Simulation summary

[DFT-r2SCAN] amorphous indium-zinc oxide (1:1 In:Zn), In atom (bonded to 5 O; to 6 O without the defect; 3.79 Å from the defect) at an O vacancy (charge +2; the missing O was bonded to 1 In and 2 Zn; nearest metals Zn at 2.1 Å, Zn at 2.1 Å, In at 2.5 Å, In at 3.4 Å and Zn at 3.5 Å) (remark: such values missed their lab check, which had only other elements; a learned potential made the glass): QCC C_Q for In-115 = 180 MHz, η (EFG) = 0.78
[HSE06 on r²SCAN geometries] amorphous In-Ga-Zn oxide (In:Ga:Zn = 3:1:1), In atom (bonded to 6 O at 2.08 to 2.50 Å), defect-free, quenched sample 6 (remark: such values missed their lab check, which had only other elements; a learned potential made the glass): QCC C_Q for In-115 = -193 MHz
[LAK on r²SCAN geometries] amorphous In-Zn oxide (In:Zn = 5:1), In atom (neighbours O at 2.14, 2.15, 2.19, 2.20, 2.25 and 2.32 Å; nearest metal In at 3.27 Å; 2.37 Å from the defect) at interstitial H (charge +1; as a hydroxyl; nearest metals Zn at 2.3 Å, In at 2.4 Å, In at 2.4 Å, In at 2.6 Å and In at 3.7 Å) (remark: such values missed their lab check, which had only other elements; a learned potential made the glass): QCC C_Q for In-115 = 122 MHz, η (EFG) = 0.56
[HSE06 on r²SCAN geometries] amorphous indium-gallium oxide (2:1 In:Ga), In atom (bonded to 5 O; to 6 O without the defect; 2.58 Å from the defect) at an O vacancy holding one H (charge -1; as H on metal; the missing O was bonded to 4 In; nearest metals In at 2.0 Å, In at 2.2 Å, In at 2.4 Å, In at 2.6 Å and Ga at 3.4 Å) (remark: such values missed their lab check, which had only other elements; a learned potential made the glass; it may ionize in a larger cell; metals trap two of the electrons, and in HSE06 such forms are almost never as stable as charge +1; includes a lasting rearrangement of the glass): QCC C_Q for In-115 = 350 MHz
[HSE06 on r²SCAN geometries] a-InGaZnO (In:Ga:Zn = 2:3:1), In atom (neighbours O at 2.01, 2.07, 2.07, 2.24 and 2.44 Å; nearest metal Ga at 3.05 Å; 2.74 Å from the defect) at interstitial H (charge +1; as a hydroxyl; nearest metals Zn at 2.5 Å, Ga at 2.6 Å, In at 2.6 Å, In at 2.7 Å and In at 2.7 Å) (remark: such values missed their lab check, which had only other elements; a learned potential made the glass): QCC C_Q for In-115 = 339 MHz, η (EFG) = 0.51
[LAK on r²SCAN geometries] amorphous indium-zinc oxide (2:1 In:Zn), In atom (bonded to 5 O; 3.73 Å from the defect) at an O vacancy holding one H (charge -1; as H on metal; the missing O was bonded to 3 In; nearest metals In at 1.8 Å, In at 2.1 Å, In at 2.7 Å, In at 3.5 Å and In at 3.6 Å) (remark: such values missed their lab check, which had only other elements; a learned potential made the glass; it may ionize in a larger cell; metals trap two of the electrons, and in HSE06 such forms are almost never as stable as charge +1): QCC C_Q for In-115 = -192 MHz
[LAK on r²SCAN geometries] a-InGaZnO (In:Ga:Zn = 4:1:1), In atom (bonded to 5 O; 3.74 Å from the defect) at interstitial H (charge -1; as H on metal; nearest metals Zn at 1.7 Å, In at 1.8 Å, Ga at 2.8 Å, In at 3.3 Å and In at 3.4 Å) (remark: such values missed their lab check, which had only other elements; a learned potential made the glass; usually not the lowest form at this charge): QCC C_Q for In-115 = 119 MHz
[DFT-r2SCAN] amorphous-phase In₂O₃, In atom (bonded to 5 O; 3.94 Å from the defect) at an O vacancy holding two H (charge 0; as two H on metals; the missing O was bonded to 4 In; nearest metals In at 2.1 Å, In at 2.2 Å, In at 2.4 Å, In at 2.9 Å and In at 3.9 Å) (remark: such values missed their lab check, which had only other elements; a learned potential made the glass; the sign means little, as η is near 1): QCC C_Q for In-115 = -162 MHz, η (EFG) = 0.95
[HSE06 on r²SCAN geometries] amorphous In-Ga-Zn oxide (In:Ga:Zn = 5:1:6), In atom (bonded to 5 O at 2.10 to 2.29 Å), defect-free, quenched sample 6 (remark: such values missed their lab check, which had only other elements; a learned potential made the glass): QCC C_Q for In-115 = -239 MHz
[LAK on r²SCAN geometries] a-InGaZnO (In:Ga:Zn = 2:1:3), In atom (bonded to 5 O; 3.75 Å from the defect) at an O vacancy with one H 3.6 Å away (charge -1; as H on metal; the missing O was bonded to 1 In, 2 Ga and 1 Zn; the metals nearest to the vacant site are Ga at 1.3 Å, In at 1.7 Å, Zn at 2.7 Å, Ga at 3.1 Å and Zn at 3.3 Å) (remark: such values missed their lab check, which had only other elements; a learned potential made the glass; metals trap two of the electrons, and in HSE06 such forms are almost never as stable as charge +1): QCC C_Q for In-115 = -166 MHz
[DFT-r2SCAN] a-InGaZnO₄ cooled at a rate of 3 × 10¹² K/s, In atom (neighbours O at 2.04, 2.08, 2.10 and 2.12 Å; nearest metal Zn at 3.16 Å; 3.95 Å from the defect) at an O vacancy (charge +2; the missing O was bonded to 3 Ga; nearest metals Ga at 1.6 Å, Ga at 2.1 Å, Ga at 2.7 Å, Ga at 2.7 Å and In at 3.2 Å) (remark: such values missed their lab check, which had only other elements; a learned potential made the glass; includes a lasting rearrangement of the glass): QCC C_Q for In-115 = -215 MHz, η (EFG) = 0.40
[LAK on r²SCAN geometries] amorphous indium-gallium oxide (1:2 In:Ga), In atom (with a share of the trapped electrons; neighbours O at 2.09, 2.15, 2.16 and 2.45 Å; nearest metal Ga at 2.54 Å; 2.69 Å from the defect) at an O vacancy holding one H (charge -1; as H on metal; the missing O was bonded to 3 In and 1 Ga; nearest metals Ga at 1.8 Å, In at 2.2 Å, In at 2.4 Å, In at 2.7 Å and Ga at 2.8 Å) (remark: such values missed their lab check, which had only other elements; a learned potential made the glass; metals trap two of the electrons, and in HSE06 such forms are almost never as stable as charge +1; includes a lasting rearrangement of the glass): QCC C_Q for In-115 = -496 MHz, η (EFG) = 0.23
[DFT-r2SCAN] amorphous In-Zn oxide (In:Zn = 1:2), In atom (bonded to 6 O at 2.15 to 2.30 Å), defect-free, quenched sample 3 (remark: such values missed their lab check, which had only other elements; a learned potential made the glass): QCC C_Q for In-115 = 113 MHz, η (EFG) = 0.73
[LAK on r²SCAN geometries] a-InGaZnO (In:Ga:Zn = 10:1:1), In atom (bonded to 5 O; to 6 O without the defect; 2.52 Å from the defect) at an O vacancy (charge +2; the missing O was bonded to 4 In; nearest metals In at 2.1 Å, In at 2.2 Å, In at 2.5 Å, In at 2.6 Å and Zn at 3.4 Å) (remark: such values missed their lab check, which had only other elements; a learned potential made the glass; the sign means little, as η is near 1): QCC C_Q for In-115 = -122 MHz
[HSE06 on r²SCAN geometries] amorphous indium-gallium oxide (1:1 In:Ga), In atom (bonded to 5 O; 2.95 Å from the defect) at interstitial H (charge +1; as a hydroxyl; nearest metals Ga at 2.4 Å, In at 2.6 Å, In at 2.6 Å, In at 2.7 Å and In at 2.9 Å) (remark: such values missed their lab check, which had only other elements; a learned potential made the glass): QCC C_Q for In-115 = 300 MHz
[HSE06 on r²SCAN geometries] amorphous In-Zn oxide (In:Zn = 1:3), In atom (bonded to 6 O at 2.13 to 2.44 Å), defect-free, quenched sample 6 (remark: such values missed their lab check, which had only other elements; a learned potential made the glass): QCC C_Q for In-115 = 287 MHz